Simulation summary

MACE-MPA-0 (machine-learned potential) gives Cr2Co in I4/mmm an isotropic shear modulus μ (Hill approximation) of 51.20 GPa, a Young's modulus (Voigt–Reuss–Hill average) of 140.5 GPa, a c11 of 317.0 GPa, a c12 of 90.10 GPa, a c13 of 133.1 GPa and a c33 of 301.2 GPa.